Computed values

α-cristobalite SiO2(101) with 4.9 single silanols per nm², reaction Ru(tmm)(CO)3 → Ru(tmm)(CO)2* + CO (Ru(tmm)(CO)3 = tricarbonyl(trimethylenemethane)ruthenium), 1.63 nm² cell, gas at 10 Pa | transition-state theory on rev-vdW-DF2//r2SCAN+rVV10 (remark: this method missed its lab check on sticking probabilities; a lower path may exist) | Arrhenius activation energy at 250 °C, relative to the adsorbed state 1.66 eV | log10 of the surface reaction rate constant relative to the adsorbed state, k in s⁻¹, T = 250 °C -3.2 | log10 of the rate constant of the reverse reaction in s⁻¹ at 250 °C 10.6 | log10 of the reactive sticking probability at 250 °C -16.3
W(110), with half a layer of O in threefold hollows (2×1), reaction Ru(EtCp)2 → C14H17Ru* + H* (by C-H scission, on the surface's metal atoms; Ru(EtCp)2 = bis(ethylcyclopentadienyl)ruthenium) at a full inhibitor layer of (dimethylamino)trimethylsilane (bound by SiMe3(NMe2) → SiC3H9* + C2H6N*; 1.2 per nm²), 1.70 nm² cell, gas at 10 Pa | transition-state theory on rev-vdW-DF2//r2SCAN+rVV10 (remark: not checked against measurements; with estimated vibrations) | Arrhenius activation energy at 250 °C, relative to the adsorbed state 1.41 eV | log10 of the surface reaction rate constant relative to the adsorbed state, k in s⁻¹, T = 250 °C -0.1 | log10 of the rate constant of the reverse reaction in s⁻¹ at 250 °C 6.8 | log10 of the reactive sticking probability at 250 °C -10.4